According to DFT-PBEsol, a (11-20)-oriented trigonal NiCo2Si6 surface (P-3m1) (5.6 Å film) has a mean distance to the closest neighbouring atom of 2.281 Å, a film thickness measured between the outermost atomic centers of 3.835 Å and a shortest nearest-neighbor distance of 2.264 Å.
According to DFT-PBE, a (11-20)-oriented rhombohedral ZnMgSe2 surface (R3m) (16.6 Å film) has a mean distance to the closest neighbouring atom of 2.486 Å, a film thickness measured between the outermost atomic centers of 15.04 Å and a shortest nearest-neighbor distance of 2.404 Å.
According to DFT-PBEsol, a (001)-oriented orthorhombic zirconium disilicide surface (Fddd) (6.7 Å film) has a mean distance to the closest neighbouring atom of 2.573 Å, a film thickness measured between the outermost atomic centers of 4.511 Å and a shortest nearest-neighbor distance of 2.505 Å.
According to DFT-PBE, a (110)-oriented cubic AlCoNi surface (F-43m) (3.9 Å film) has a mean distance to the closest neighbouring atom of 2.328 Å, a film thickness measured between the outermost atomic centers of 2.170 Å and a shortest nearest-neighbor distance of 2.314 Å.
According to DFT-PBEsol, a (001)-oriented tetragonal GeSiO4 surface (P-421m) (16.7 Å film) has a mean distance to the closest neighbouring atom of 1.804 Å, a film thickness measured between the outermost atomic centers of 15.58 Å and a shortest nearest-neighbor distance of 1.753 Å.
According to DFT-PBEsol, a (001)-oriented orthorhombic titanium dioxide surface (Pnma) (4.5 Å film) has a mean distance to the closest neighbouring atom of 1.848 Å, a film thickness measured between the outermost atomic centers of 3.209 Å and a shortest nearest-neighbor distance of 1.799 Å.
At the PBE+D3(BJ) level, a 2D slab of hexagonal indium monotelluride (P63/mmc) (1 layer) shows a mean distance to the closest neighbouring atom of 2.825 Å, a vertical height h between the lowest and highest atoms of 5.607 Å and a lattice parameter a of 4.312 Å.
According to DFT-PBEsol, a (10-10)-oriented hexagonal TaBaS3 surface (P63/mmc) (11.7 Å film) has a mean distance to the closest neighbouring atom of 2.614 Å, a film thickness measured between the outermost atomic centers of 10.01 Å and a shortest nearest-neighbor distance of 2.450 Å.
According to DFT (LDA), the (11-20) surface of HfWN2 (P-6m2) (7.3 Å film) has a mean distance to the closest neighbouring atom of 2.091 Å, a film thickness measured between the outermost atomic centers of 5.945 Å and a shortest nearest-neighbor distance of 1.981 Å.
According to DFT-PBE, a (11-20)-oriented trigonal Mg3SSe2 surface (P3m1) (8.3 Å film) has a mean distance to the closest neighbouring atom of 2.470 Å, a film thickness measured between the outermost atomic centers of 6.710 Å and a shortest nearest-neighbor distance of 2.374 Å.
At the DFT-PBEsol level, a (010)-oriented orthorhombic SnGeO4 surface (Cmmm) (6.6 Å film) shows a mean distance to the closest neighbouring atom of 1.925 Å, a film thickness measured between the outermost atomic centers of 6.043 Å and a shortest nearest-neighbor distance of 1.838 Å.
According to DFT-PBEsol, the (110) surface of Pb2TeSe (Pmc21) (6.4 Å film) has a mean distance to the closest neighbouring atom of 2.904 Å, a film thickness measured between the outermost atomic centers of 3.349 Å and a shortest nearest-neighbor distance of 2.787 Å.
At the DFT-PBE level, the (101) surface of HfO2 (P42/nmc) (11.9 Å film) shows a mean distance to the closest neighbouring atom of 2.083 Å, a film thickness measured between the outermost atomic centers of 10.51 Å and a shortest nearest-neighbor distance of 2.054 Å.
According to DFT-PBEsol, a (010)-oriented monoclinic SnZnNa2O4 surface (C2/m) (4.7 Å film) has a mean distance to the closest neighbouring atom of 2.039 Å, a film thickness measured between the outermost atomic centers of 3.592 Å and a shortest nearest-neighbor distance of 1.892 Å.
According to rev-vdW-DF2, a 2D slab of monoclinic MoWSeTe3 (Pm) (3 layers) has a mean distance to the closest neighbouring atom of 2.640 Å, a vertical height h between the lowest and highest atoms of 17.67 Å and an average layer-to-layer distance of 6.980 Å.
At the DFT-PBEsol level, a (110)-oriented CsCl-type RuHf surface (4.5 Å film) shows a mean distance to the closest neighbouring atom of 2.622 Å, a film thickness measured between the outermost atomic centers of 2.219 Å and a shortest nearest-neighbor distance of 2.622 Å.